First-principles data

SbBO3 (P21, #4), gap: HSE06, wavelength: 589, thickness: 500 by r2SCAN with independent particles and HSE06's gap, at long wavelengths → long-wave refractive index by independent particles 1.92, long-wave birefringence by independent particles 0.193
K4TiSiS6 (Cm, #8), gap: HSE06, wavelength: 589, thickness: 500 by r2SCAN with independent particles and HSE06's gap, at long wavelengths → long-wave refractive index by independent particles 1.96, long-wave birefringence by independent particles 0.141
LaAgCdP2 (P3m1), gap: HSE06, wavelength: 589, thickness: 500 by r2SCAN+rVV10 with independent particles and HSE06's gap, at long wavelengths → long-wave refractive index by independent particles 3.57, long-wave birefringence by independent particles 0.040
Li2ThCl6 (P-31m, #162), gap: HSE06, wavelength: 589, thickness: 500 by r2SCAN+rVV10 with independent particles and HSE06's gap, at long wavelengths → long-wave refractive index by independent particles 1.77, long-wave birefringence by independent particles 0.001
HgHfF6 (R-3), gap: own, wavelength: 589, thickness: 500 by r2SCAN with independent particles and r2SCAN's gap, at long wavelengths → long-wave refractive index by independent particles 1.58, long-wave birefringence by independent particles 0.022
As2O5 (P212121), gap: G0W0, wavelength: 230, thickness: 500 by r2SCAN with independent particles and G0W0's gap, at long wavelengths → long-wave refractive index by independent particles 1.76, long-wave birefringence by independent particles 0.020
GaTeI (Pna21, #33), gap: own, wavelength: 589, thickness: 500 by r2SCAN with independent particles and rev-vdW-DF2's gap, at long wavelengths → long-wave refractive index by independent particles 2.83, long-wave birefringence by independent particles 0.084
NbOBr2 (P-1, #2), gap: HSE06, wavelength: 589, thickness: 500 by r2SCAN with independent particles and HSE06's gap, at long wavelengths → long-wave refractive index by independent particles 2.35, long-wave birefringence by independent particles 0.412
CsLu2F7 (Cmmm, #65), gap: own, wavelength: 165, thickness: 500 by r2SCAN with independent particles and r2SCAN's gap, at long wavelengths → long-wave refractive index by independent particles 1.54, long-wave birefringence by independent particles 0.006
Sc2(CN2)3 (P63/mcm, #193), gap: HSE06, wavelength: 589, thickness: 500 by r2SCAN with independent particles and HSE06's gap, at long wavelengths → long-wave refractive index by independent particles 2.03, long-wave birefringence by independent particles 0.838
AlWO4 (C2/m, #12), gap: HSE06, wavelength: 589, thickness: 500 by r2SCAN with independent particles and HSE06's gap, at long wavelengths → long-wave refractive index by independent particles 2.32, long-wave birefringence by independent particles 0.438
Li3Ge4Cl11 (C2), gap: HSE06, wavelength: 589, thickness: 500 by r2SCAN+D4 with independent particles and HSE06's gap, at long wavelengths → long-wave refractive index by independent particles 2.00, long-wave birefringence by independent particles 0.246
LuScSe3 (R-3, #148), gap: own, wavelength: 589, thickness: 500 by r2SCAN with independent particles and optB88-vdW's gap, at long wavelengths → long-wave refractive index by independent particles 2.92, long-wave birefringence by independent particles 0.013
CdSnSCl2 (Cmcm), gap: HSE06, wavelength: 589, thickness: 500 by r2SCAN with independent particles and HSE06's gap, at long wavelengths → long-wave refractive index by independent particles 2.23, long-wave birefringence by independent particles 0.083
LiTaMoO6 (P21/c), gap: G0W0, wavelength: 285, thickness: 500 by r2SCAN with independent particles and G0W0's gap, at long wavelengths → long-wave refractive index by independent particles 2.40, long-wave birefringence by independent particles 0.059
KAuS2 (C2/m), gap: HSE06, wavelength: 450, thickness: 500 by r2SCAN+rVV10 with independent particles and HSE06's gap, at long wavelengths → long-wave refractive index by independent particles 2.40, long-wave birefringence by independent particles 1.033